* RhCo2 (space group Fd-3m, #227), Rh_Co^{0} defect, 24-atom supercell: DFT-HSE06 mean density of states in a window of roughly ±0.4 eV centred on EF 0.403 states/eV per atom, spin polarization near EF -50.84 %, cell spin magnetic moment 38.05 Bohr magnetons, maximum site-projected spin moment 2.241 Bohr magnetons
* Ta2CN (space group Cmc21, #36), C_N^{0} defect, 32-atom supercell: DFT-HSE06 mean density of states in a window of roughly ±0.4 eV centred on EF 0.448 states/eV per atom
* Sr2Au4Ge3As (space group P-4m2, #115): DFT-r2SCAN mean density of states in a window of roughly ±0.4 eV centred on EF 0.363 states/eV per atom
* A15 Ta3Au (space group Pm-3n, #223): rev-vdW-DF2 mean density of states in a window of roughly ±0.4 eV centred on EF 1.121 states/eV per atom
* La8As3PS4 (space group R-3m, #166), Se_S defect (site 2 of 2), sublattice concentration 1/8: DFT-PBEsol mean density of states in a window of roughly ±0.4 eV centred on EF 0.390 states/eV per atom
* FeCo2 (space group P4/mmm, #123), Va_Co^{0} defect (next to 4 Co and 4 Fe), 24-atom supercell: BEEF-vdW mean density of states in a window of roughly ±0.4 eV centred on EF 0.952 states/eV per atom, spin polarization near EF -70.76 %, cell spin magnetic moment 47.77 Bohr magnetons, maximum site-projected spin moment 2.769 Bohr magnetons
* TaMo7 (space group R-3m, #166), vanadium atom occupying a molybdenum lattice site (site 2 of 4), sublattice concentration 1/28: DFT-r2SCAN mean density of states in a window of roughly ±0.4 eV centred on EF 0.481 states/eV per atom
* La2Pd5Ge2 (space group P4/mmm, #123), Va_Pd^{0} defect (14-fold site), 36-atom supercell: DFT-HSE06 mean density of states in a window of roughly ±0.4 eV centred on EF 0.400 states/eV per atom
* La5SnTe4 (space group I4/m, #87), Lu_La defect (next to 1 Sn and 5 Te), sublattice concentration 1/15: DFT-r2SCAN mean density of states in a window of roughly ±0.4 eV centred on EF 0.544 states/eV per atom
* Mo2Mn2CrFe (space group C2/m): WC mean density of states in a window of roughly ±0.4 eV centred on EF 1.278 states/eV per atom
* Pd5GaP (space group P4/mmm, #123): r2SCAN+D3(BJ)+SOC mean density of states in a window of roughly ±0.4 eV centred on EF 0.174 states/eV per atom
* Hf2RuSi2 (space group C2/m, #12), Va_Hf^{0} defect (16-fold site), 30-atom supercell: DFT (LDA) mean density of states in a window of roughly ±0.4 eV centred on EF 0.538 states/eV per atom
* CoPt3Ni3 (space group Imm2): DFT-HSE06 mean density of states in a window of roughly ±0.4 eV centred on EF 0.349 states/eV per atom, spin polarization near EF -30.97 %, maximum site-projected spin moment 2.375 Bohr magnetons
* alpha-Ta5Si3, Sn_Ta defect (11-fold site), 10% Sn doping: SOGGA mean density of states in a window of roughly ±0.4 eV centred on EF 0.395 states/eV per atom
* monoclinic TaTe2 (space group C2/m, #12), Bi_Te defect (site 3 of 3), sublattice concentration 1/18: HSE06+D3(BJ) mean density of states in a window of roughly ±0.4 eV centred on EF 0.289 states/eV per atom
* PtAu (space group P63/mmc, #194): DFT-HSE06 mean density of states in a window of roughly ±0.4 eV centred on EF 0.406 states/eV per atom
* Ca3GaO (space group Pm-3m, #221): DFT-HSE06 mean density of states in a window of roughly ±0.4 eV centred on EF 0.414 states/eV per atom
* Heusler HfCu2Al (space group Fm-3m, #225), Va_Al^{0} defect, 32-atom supercell: DFT-HSE06 mean density of states in a window of roughly ±0.4 eV centred on EF 0.252 states/eV per atom
* TiTaNi2Si2 (space group Amm2, #38), Va_Ti^{0} defect, 24-atom supercell: r2SCAN+SOC mean density of states in a window of roughly ±0.4 eV centred on EF 0.642 states/eV per atom
* TaNb15 (space group Cmmm, #65), Va_Nb^{0} defect (site 5 of 7), 32-atom supercell: DFT-PBEsol mean density of states in a window of roughly ±0.4 eV centred on EF 1.363 states/eV per atom
* Cu3NiAl6 (space group Amm2, #38): OFR2 mean density of states in a window of roughly ±0.4 eV centred on EF 0.378 states/eV per atom
* NiCo3Al2 (space group P4/mmm, #123): optB86b-vdW mean density of states in a window of roughly ±0.4 eV centred on EF 0.966 states/eV per atom, spin polarization near EF -43.55 %, maximum site-projected spin moment 0.878 Bohr magnetons
* Ba7Al4Ge9 (space group Fmm2, #42), Va_Ge^{0} defect (site 2 of 5), 40-atom supercell: DFT-r2SCAN mean density of states in a window of roughly ±0.4 eV centred on EF 0.344 states/eV per atom
* SnGe9 (space group I-4m2, #119), Bi_Sn defect, sublattice concentration 1/5: DFT (LDA) mean density of states in a window of roughly ±0.4 eV centred on EF 0.164 states/eV per atom
* NbS (space group P3m1, #156): DFT-PBEsol mean density of states in a window of roughly ±0.4 eV centred on EF 0.573 states/eV per atom
* Sc4Hf3TaN8 (space group R-3m, #166), Mo_Hf defect, sublattice concentration 1/6: DFT-PBEsol mean density of states in a window of roughly ±0.4 eV centred on EF 0.272 states/eV per atom
* RhCoAl2 (space group Fm-3m, #225), Ru_Co defect, sublattice concentration 1/8: DFT-r2SCAN mean density of states in a window of roughly ±0.4 eV centred on EF 0.301 states/eV per atom
* TaIrRhZn (space group I-4m2), Ga substituting for Zn, 20% Ga: r2SCAN+SOC mean density of states in a window of roughly ±0.4 eV centred on EF 0.295 states/eV per atom
* NbMoCoAl9 (space group P312): r2SCAN+SOC mean density of states in a window of roughly ±0.4 eV centred on EF 0.586 states/eV per atom
* Ni2Pd3AuZn6 (space group I4mm, #107): DFT-r2SCAN (remark: doubtful) mean density of states in a window of roughly ±0.4 eV centred on EF 0.274 states/eV per atom
* Sc4SiS3 (space group I4/mmm), Te substituting for S (site 1 of 2), 1 in 12: DFT-PBEsol mean density of states in a window of roughly ±0.4 eV centred on EF 0.376 states/eV per atom
* ZrTi4VN6 (space group P1, #1), Va_Ti^{0} defect (site 4 of 4), 36-atom supercell: r2SCAN+SOC mean density of states in a window of roughly ±0.4 eV centred on EF 0.336 states/eV per atom